Calculated properties

Compound & Space group & Case & Theory & Remark & Result \\
\hline
amorphous In-Ga-Zn oxide (In:Ga:Zn = 5:1:6) & - & O atom (bonded to 2 In and 2 Zn; 2.45 Å from the defect) at an O vacancy holding one H (charge -1; as H on metal; the missing O was bonded to 2 In and 2 Zn; nearest metals Zn at 2.0 Å, Zn at 2.1 Å, In at 2.1 Å, In at 2.3 Å and In at 3.7 Å) & HSE06 on r2SCAN geometries & such values missed their lab check; a learned potential made the glass; metals trap two of the electrons, and in HSE06 such forms are almost never as stable as charge +1; includes a lasting rearrangement of the glass & ¹⁷O QCC (C_Q) -3.62 MHz \\
the gas-phase ion-pair formation e⁻ + Hf(MeCp)Me → HfMe⁺ + MeCp⁻ + e⁻ & - & - & ωB97M-V//ωB97X-D3(BJ) & not checked against measurements; spin-contaminated & thermochemical threshold at 0 K 9.07 eV \\
RuO(OH)* dissociation to RuO* + OH* on RuAl(100)-Al & - & - & r2SCAN+rVV10//rev-vdW-DF2 & the same calculation in rev-vdW-DF2 missed its lab check & activation energy from the adsorbed reactant 0.84 eV \\
gallium zinc oxide (amorphous, 1 Ga per 1 Zn) & - & Ga atom (bonded to 4 O at 1.81 to 1.87 Å), pristine structure from quench run 2 & r2SCAN & such values missed their lab check; a learned potential made the glass & nuclear quadrupole coupling constant C_Q of ⁷¹Ga 22.2 MHz; asymmetry parameter η of the electric field gradient tensor 0.30 \\
clean ruthenium (0001) surface & - & reaction Mo(cht)(CO)3 → C10H7MoO3* + H* (by C-H scission; Mo(cht)(CO)3 = tricarbonyl(cycloheptatriene)molybdenum), supercell area of 1.01 nm² & RPBE//r2SCAN+rVV10 & not checked against measurements; other bonds change too & reaction energy from the separated reactants to the adsorbed products, with the surface annealed -1.22 eV \\
solid W(C4H6F3O)4O (C4H6F3O has SMILES CC(C)([O-])C(F)(F)F) & - & molecular solid, space group: C2/c, formula units per primitive cell: 2 & rev-vdW-DF2 & - & mean bond length ⟨d(W–O)⟩ 1.873 Å; shortest intermolecular F···F distance 2.71 Å; shortest intermolecular O···H distance 2.56 Å; shortest intermolecular F···C distance 3.11 Å; shortest intermolecular W···O distance 4.21 Å \\
gaseous SiH2(NCMe)⁻ & - & doublet, in loosely held pieces, anion of: (acetonitrile)dihydridosilicon & ωB97X-D3(BJ) & - & E$_{ZPE}$ 1.573 eV \\
amorphous Si$_{3}$N$_{4}$ with 4.3×10¹⁴ cm⁻² NH$_{2}$ and 4.3×10¹⁴ cm⁻² NH & - & reaction N-H* + Ru(tmm)(CO)3 → N-Ru(CO)3(tmm·H)* (Ru(tmm)(CO)3 = tricarbonyl(trimethylenemethane)ruthenium) at a full inhibitor layer of benzenethiol (bound by PhSH + NH2* → C6H5S* + NH3; 3.4 per nm²), supercell area of 1.16 nm² & HSE06-D3(BJ)//r2SCAN+rVV10 & not checked against measurements; from a constrained structure, not a true saddle; its edge-sharing tetrahedra may be unusually reactive; one patch of a glass that a learned potential made; the slab has a lower form & TS energy relative to separated reactants 3.70 eV; activation energy from the adsorbed state 4.21 eV; ΔE‡ shift of the TS level by the inhibitor (inhibited − uninhibited, best site on each) 3.35 eV \\
CsCl-type NiAl(110)/6.9 N atoms per nm²/CsCl-type NiAl(110) junction & - & stack order bottom → top, close-packed rows ∥ & r2SCAN + Landauer transport & this method missed its lab check on sharp joins of pure metals; an idealized interface; a lower structure may exist & resistance-area product 1.23 fΩ m²; mean reflection coefficient for electrons 55.8 %; areal Landauer conductance 0.4538 ×10¹⁵ S/m² \\
bare amorphous InGaZnO$_{4}$ substrate & - & C atom (bonded to 3 H and C; C-C 1.53 Å; one of 3 alike) of intact adsorbed SiH3(NiPr2), surface concentration Γ = 0.86 nm⁻² & r2SCAN ΔSCF on r2SCAN+rVV10 geometries & its lab check passed, but had no case like this; one small patch, and a learned potential made the glass; partly dissociated, with a bond stretched by over 18%; at best metastable, as a reacted form is lower; a bond of the surface opens & binding energy E$_{b}$ of the carbon 1s level with respect to the vacuum level of the surface without adsorbates (calibrated to one measured line) 291.05 eV \\
hexagonal La1 Ru3 Si2 & P6/mmm & r²SCAN geometry & r2SCAN+SOC & - & (ρ₀λ)_a, constant mean free path 52.9 ×10⁻¹⁶ Ω m²; ρ₀λ product along c (constant mean free path approximation) 20.4 ×10⁻¹⁶ Ω m²; ρ$_{0λ}$ from the directionally averaged conductivity in the constant-mean-free-path approximation 34.6 ×10⁻¹⁶ Ω m² \\
bare TiN(100) slab & - & reaction acetone → C3H5O* + H* (by C-H scission, on the surface's metal atoms), supercell area of 1.16 nm² & r2SCAN+rVV10 & - & C–H separation at the saddle point for the bond that breaks 1.62 Å; lower bound on the magnitude of the imaginary vibrational frequency at the transition state 905 1/cm; ZPE(TS) − ZPE(separated reactants) -0.16 eV \\
4H-SiC & - & H–O defect pair (H$_{i}$–O$_{C}$), 4H polytype, charge 0, spin 1/2, on the quasi-cubic site of C, about C1 symmetry, nucleus: O with 2 Si at 1.64 to 1.65 Å, part of the defect, 2.61 Å from the atom with the most spin & r2SCAN on HSE06 geometries & this charge is never the stable one & ¹⁷O quadrupolar coupling constant C$_{Q}$ -5.76 MHz; spin density integrated over the atom's Voronoi cell 0.059 electrons \\
baddeleyite-type HfO$_{2}$ & - & interstitial C (C$_{i}$), charge +1, spin 1/2, about C1 symmetry, nucleus: O with 4 Hf at 2.08 to 2.24 Å, 2.54 Å from the atom with the most spin & HSE06 & - & principal component of A(¹⁷O) with the smallest absolute value -14.9 MHz; ¹⁷O HFC principal value A$_{ii}$ (second largest in magnitude) -15.0 MHz; ¹⁷O HFC principal value A$_{ii}$ (greatest in magnitude) -24.2 MHz; core spin-polarisation contribution to A$_{iso}$(¹⁷O) 2.10 MHz \\
gas-phase oxidative addition Ru(acac)2(CO) + SiH4 → RuH(SiH3)(acac)2(CO) & - & acac: acetylacetonate & ωB97X-D3(BJ) & a species has a lower, rearranged form & d(Si–H) of the broken bond in the product 3.59 Å; Mayer bond order between the formerly bonded Si and H atoms in the product 0.00; Ru-Si distance in the product (new bond) 2.41 Å; MBO(Ru–Si) for the new bond in the product 0.79; Ru-H distance in the product (new bond) 1.60 Å; MBO(Ru–H) for the new bond in the product 0.69 \\
amorphous 1:1:2 indium-gallium-zinc oxide & - & O atom (bonded to 1 In, 1 Ga and 1 Zn; 2.66 Å from the defect) at interstitial H (charge -1; as H on metal; nearest metals Zn at 1.7 Å, Zn at 1.7 Å, Ga at 2.5 Å, Zn at 3.0 Å and Ga at 3.2 Å) & HSE06 on r2SCAN geometries & such values missed their lab check; a learned potential made the glass; usually not the lowest form at this charge & ¹⁷O QCC (C_Q) 5.50 MHz \\
zinc-blende SiGe & F-43m & Se on Si's site, an ordered alloy, net spin 1 μB at charge +1 and 0 μB at charge 0 & HSE06 & such values missed their lab check & Franck–Condon relaxation energy in charge state +1 after a vertical transition from charge state 0 0.02 eV; Huang–Rhys factor S for relaxation in charge state +1 from the geometry of charge state 0 0.92; effective phonon energy at charge +1, +1/0 configuration coordinate 27 meV; Franck–Condon relaxation energy in charge state 0 after a vertical transition from charge state +1 0.02 eV; Huang–Rhys factor S for relaxation in charge state 0 from the geometry of charge state +1 0.90; effective phonon energy at charge 0, +1/0 configuration coordinate 27 meV \\
gas-phase oxidative addition Ru(cymene) + HCl → RuH(cymene)Cl & - & cymene: p-cymene & PW6B95-D3(BJ)//ωB97X-D3(BJ) (ωB97X-V for some structures) & the same calculation in ωB97M-V missed its lab check on transition metals' reaction enthalpies & heat of reaction ΔH at 298 K -240.4 kJ mol⁻¹ \\
CH$_{3}$N(C)CH$_{2}$/Ir(111) & - & - & rev-vdW-DF2 & - & total net Bader charge summed over the adsorbate atoms -0.31 e; adsorption-induced work function shift Δφ for a surface area of 1.03 nm² per adsorbate -1.08 eV; highest adsorbate normal-mode frequency (harmonic approximation) 3052 1/cm \\
H-passivated Si(001)-(2×1) & - & reaction H* + H* → H2(g) (recombinative desorption; both atoms leave one Ge atom) with both atoms from the first of two neighbouring top atoms that aren't dimerised (GeH-H and GeH-H), surface supercell of 2.36 nm² & transition-state theory on r2SCAN+rVV10 & this method missed its lab check on barriers & log10 of the rate constant in s⁻¹ at 400 °C 1.7; log10 of the rate constant in s⁻¹ at 600 °C 4.4; log10 of the rate constant in s⁻¹ at 800 °C 6.2; log10 of the rate constant in s⁻¹ at 1000 °C 7.4 \\
Ni in place of one Si atom in the top plane of the Ru/Si-terminated CsCl-type RuSi(110) surface & - & - & RPBE on rescaled rev-vdW-DF2 geometries & the same calculation in rev-vdW-DF2 missed its lab check on pure metals & substitution energy E$_{sub}$ (Ni from FM bulk Ni, Si to bulk Si) 1.53 eV; segregation energy ΔE$_{seg}$ referenced to a like site 4.2 Å beneath the surface (negative values favour this site) 0.16 eV \\
gas-phase electron-impact dissociative ionization GeF$_{2}$I$_{2}$ + e⁻ → I⁺ + GeF$_{2}$I + 2e⁻ & - & - & PBE0-D3(BJ)//ωB97X-D3(BJ) & not checked against measurements & thermochemical threshold at 0 K 12.89 eV \\
CH$_{3}$ on Si-terminated CoSi$_{2}$(111) & - & - & RPBE//rev-vdW-DF2 & the same calculation in rev-vdW-DF2 missed its lab check on binding energies & ΔG$_{ads}$ (harmonic approximation, 200 °C, 10 Pa) -0.64 eV; ΔG$_{ads}$ (harmonic approximation, 300 °C, 10 Pa) -0.41 eV; ΔG$_{ads}$ (harmonic approximation, 400 °C, 10 Pa) -0.17 eV \\
HfF$_{4}$(100) with a single extra HfF$_{4}$ formula unit & - & ligand transfer F* + Hhfac → hfac* + HF, which hands hfac to the added Hf atom (originally bonded to 6 F), cell area 1.52 nm² & rev-vdW-DF2//r2SCAN+rVV10 & not checked against measurements; the product has a lower form & reaction energy ΔE = E(separated products) − E(separated reactants) 0.03 eV; product desorption energy 0.40 eV \\